La-doped tetragonal (P42/nmc) ZrO2 with La on 12.5% of cation sites and compensating vacancies on 3.12% of O sites, epitaxially strained to the (001) plane of the polar phase at -2% biaxial strain, in its own lowest-energy orientation, single Zr28La4O62 SQS / DFT-r2SCAN (remark: not checked against measurements; the tetragonal cell is distorted, and is tetragonal only on average) / average ion-clamped dielectric constant ε_∞: 4.96
initially bare InP(110), after adsorbing 8.2 H per nm², reaction 1/2 H2(g) → H(surface), 1.47 nm² cell / RPA@PBEsol//r2SCAN+rVV10 (remark: r2SCAN+rVV10 missed its lab check on metals) / coverage-averaged reaction energy, 0 → this coverage: -0.15 eV
cubic Y2O3 in Ia-3, Si on Y's site next to a vacancy of Y, charge -2, C1 symmetry, local vibrational mode: the 2nd highest of 4, mainly a stretch of O-Si / PBEsol at r2SCAN's lattice (remark: its lab check passed, but had no case like this) / mode frequency (harmonic): 743 1/cm
gas-phase reaction Ti(N(CH3)2)3Cp → Ti(CH3NCH2)(N(CH3)2)Cp + HN(CH3)2 / optB88-vdW//PBE0-D3(BJ) (remark: not checked against measurements) / ΔH_298K of reaction: 168.5 kJ mol⁻¹
RP-type layered perovskite Sr4Ti3O10, (001) film at -0.5% biaxial strain, space group Cmce, the ideal Ruddlesden-Popper cell's axes a ≤ b, single domain at 0 K and fixed strain / DFT (LDA) (remark: the same calculation in r2SCAN+rVV10 missed its lab check) / effective dielectric constant perpendicular to the film plane over a ±1 MV/cm field range: 37.4 / P_ind normal to the film (E = 1 MV/cm): 3.22 μC/cm² / out-of-plane energy storage density at 1 MV/cm: 1.61 J/cm³
4H-SiC, F(i)-V(Si) pair, 4H polytype, charge -1, spin 1, on the hexagonal site of Si, about Cs symmetry, nucleus: Si with 4 C at 1.81 to 1.91 Å, 1.81 Å from the atom with the most spin, mean of 2 alike / DFT-HSE06 (remark: the isotropic part lacks core polarization) / ²⁹Si A-tensor principal component of least magnitude: 11.8 MHz / ²⁹Si principal hyperfine coupling constant (intermediate in magnitude): 12.4 MHz / ²⁹Si principal hyperfine coupling constant of largest magnitude: 12.8 MHz
2×1-reconstructed Si0.5Ge0.5(100) surface, one H on each dimer atom, after it has adsorbed 3.3 HF per nm², reaction HF(g) → HF(surface, split or whole), 1.23 nm² surface cell / r2SCAN+rVV10 (remark: this method missed its lab check on metals; a rebuilt layer, which a real surface needn't reach; one random arrangement of the alloy) / coverage-averaged reaction energy, 0 → this coverage: -1.33 eV / mean differential reaction energy over the coverage step from 2.4 per nm² to this coverage: -1.03 eV
aqueous cleavage of the Ge-Si bond of Ge(OSiH3)2(SiH3)-SiH3 (a cluster model of SiGe under its native oxide) by HF, associative pathway, 3 additional explicit waters, etchant concentration 1 mol/L / LC-ωPBE-D3(BJ)/SMD//B3LYP-D4 (remark: this method missed its lab check; in ωB97M-V/SMD it lies below a neighboring minimum, so is no barrier from that side) / Gibbs energy change at 25 °C on going from the separated reactants to transition state 1 (Ge-F formation accompanied by 2 H transfers): 42.1 kJ mol⁻¹